First-principles data

Calculations on ScTa6Nb2 (Immm) with DFT-HSE06 yield a mean atomic volume of 19 A^3/atom.
With PET-OMat-S+D3(BJ) (machine-learned potential), we obtain for perovskite SrHfS3 a mean atomic volume of 23 A^3/atom.